Simulation summary

We ran r2SCAN+rVV10 on a shorted FeCAP made of (001)-oriented Pca21 Hf₀.₅Zr₀.₅O₂ and (111)-oriented, nitrogen-terminated ZrN electrodes (film of 8 cation layers, ordered alloy, rock-salt ZrN strained to the film lattice, abrupt monodomain model, polarization zero in cubic fluorite, planes indexed from the interface at the tail of P) (remark: not checked against measurements; the electrode is strained by up to 6.7%; an electrode reconstructed) and found that its PDOS of cation plane 1 at the Fermi level is 0.00032 per eV per cation, its PDOS of cation plane 2 at the Fermi level is 2.8e-05 per eV per cation, its PDOS of cation plane 3 at the Fermi level is 2.6e-06 per eV per cation, its PDOS of cation plane 4 at the Fermi level is 1.1e-06 per eV per cation, its PDOS of cation plane 5 at the Fermi level is 7.3e-06 per eV per cation and its PDOS of cation plane 6 at the Fermi level is 7.9e-05 per eV per cation.